{"formula": "AgMnF3", "sg": "R-3c", "case": "start: HSE06", "xc": "G0W0@HSE06", "Eg (G0W0/HSE06) [eV]": 4.81, "G0W0/HSE06 lowest spin-allowed direct bandgap [eV]": 4.89, "spin splitting of the conduction band edge (HSE06+G0W0) [eV]": 0.00, "VBM spin splitting (G0W0, HSE06 starting point) [eV]": 0.00}
{"formula": "CdFeF4", "sg": "No. 140", "case": "start: HSE06", "xc": "G0W0@HSE06", "Eg (G0W0/HSE06) [eV]": 4.24, "G0W0/HSE06 lowest spin-allowed direct bandgap [eV]": 4.31, "spin splitting of the conduction band edge (HSE06+G0W0) [eV]": 0.00, "VBM spin splitting (G0W0, HSE06 starting point) [eV]": 0.00}